- KLaSe4 (P4/nbm): r²SCAN+rVV10 distance to the next valence band 0.39 eV
- Sr3Al2O5Cl2 (#19): DFT (r2SCAN) distance to the next valence band 0.00 eV
- ordered CsBr0.4Cl0.6 (#12): r²SCAN+rVV10 distance to the next valence band 0.00 eV
- K2PtCl6-type rubidium hexachlorotitanate: r²SCAN+rVV10 distance to the next valence band 0.00 eV
- CsPaB2O6 (#31): DFT (r2SCAN) distance to the next valence band 0.00 eV
- CaReO4I (#12): r²SCAN+rVV10 distance to the next valence band 0.25 eV
- Cu2ZnSiTe2S2 (Fmm2): DFT (r2SCAN) distance to the next valence band 0.74 eV
- ordered Hg0.5Zn0.5S (#122): DFT (r2SCAN) distance to the next valence band 0.00 eV
- barium hafnium sulfide (BaHfS3) (#127): DFT (r2SCAN) distance to the next valence band 0.00 eV
- Cs2SrCdSb2 (#26): r²SCAN+rVV10 distance to the next valence band 0.02 eV
- PdSiS3 (#12): r²SCAN+rVV10 distance to the next valence band 0.14 eV
- double perovskite barium yttrium tantalate (#225): DFT (r2SCAN) distance to the next valence band 0.00 eV
- BaCuInP2 (C2/m): DFT (r2SCAN) distance to the next valence band 0.24 eV
- Al2SnS4 (Cccm): DFT (r2SCAN) distance to the next valence band 0.60 eV
- Ba2Ge5N8 (#31): DFT (r2SCAN) distance to the next valence band 0.00 eV
- PmRhTe (#216): DFT (r2SCAN) distance to the next valence band 0.00 eV
- Rb2Li14Sn3O14 (#71): DFT (r2SCAN) distance to the next valence band 0.00 eV
- Y4Zr3O12 (#2): DFT (r2SCAN) distance to the next valence band 0.00 eV
- DyAl3Cl12 (#151): r²SCAN+rVV10 distance to the next valence band 0.00 eV
- RaPo (#225): r²SCAN+rVV10 distance to the next valence band 0.00 eV
- UI2Br4 (#2): r²SCAN+rVV10 distance to the next valence band 0.19 eV
- ErS2 (#14): DFT (r2SCAN) distance to the next valence band 0.00 eV
- CsNaPbCl6 (#149): r²SCAN+rVV10 distance to the next valence band 0.00 eV
- Cs2RbBAs2 (#15): r²SCAN+rVV10 distance to the next valence band 0.00 eV
- AgPdAuF6 (#102): DFT (r2SCAN) distance to the next valence band 0.00 eV
- Rb2LiRh3F12 (R-3m): DFT (r2SCAN) distance to the next valence band 0.01 eV
- LiV2O6H (#15): DFT (r2SCAN) distance to the next valence band 0.00 eV
- K2ZrSe2S (#15): r²SCAN+rVV10 distance to the next valence band 0.20 eV
- C6H4AgN3O3 (P-1): r²SCAN+rVV10 distance to the next valence band 0.16 eV
- K2AlP2S7 (#12): r²SCAN+rVV10 distance to the next valence band 0.04 eV
- Ba2PtSe (#166): r²SCAN+rVV10 distance to the next valence band 0.08 eV
- Ba2Y2O5 (#123): DFT (r2SCAN) distance to the next valence band 0.05 eV